First-principles data

rhombohedral Ge$_{4}$SeS$_{3}$ [R3m, #160] by PET-OMAD-S (machine-learned potential) (remark: doubtful: it includes the strain energy of another functional's geometry) => energy of mixing from GeSe and GeS in the R3m structure 5.612 meV/atom